crystal  symmetry  case  theory  remark  result
CaCu9Cd2  #127  geometry optimized at the r²SCAN level  r2SCAN + SOC + Boltzmann transport with a constant mean free path  the same calculation in r2SCAN missed its lab check  ordinary weak-field Hall coefficient at 295 K (negative if electron-like) (field along a) -0.641 ×10⁻¹⁰ m³/C; ordinary weak-field Hall coefficient at 295 K (negative if electron-like) (field along c) -1.98 ×10⁻¹⁰ m³/C; ordinary weak-field Hall coefficient at 295 K (negative if electron-like) (averaged over directions) -1.09 ×10⁻¹⁰ m³/C
Ta2NiSe7  C2/m  r2SCAN structure, axes b < a < c  HSE06 + Boltzmann transport with a constant relaxation time  the same calculation in r2SCAN missed its lab check on Hall coefficients for a constant mean free path; without dispersion, so weakly bound layers or chains may lie too far apart; its Fermi surface is small, so slight doping could change this greatly; so anisotropic that a polycrystal's value can lie far from the mean  ordinary weak-field Hall coefficient at 295 K (negative if electron-like) (averaged over directions) 93.5 ×10⁻¹⁰ m³/C